{"formula": "Ga2Ni4ScTi", "sg": "P-6m2", "case": "neutral Ni monovacancy (next to 3 Ga, 4 Ni, 3 Sc and 1 Ti), 32-atom cell, chemical potentials of the pure elements", "xc": "DFT (PBEsol)", "defect formation enthalpy ΔHf [eV]": 1.34}
{"formula": "InN2Ti3", "sg": "P6_3/mmc", "case": "neutral Ti self-interstitial, 48-atom cell, chemical potentials of the pure elements", "xc": "PET-OMat-S (machine-learned potential)", "defect formation enthalpy ΔHf [eV]": 5.61}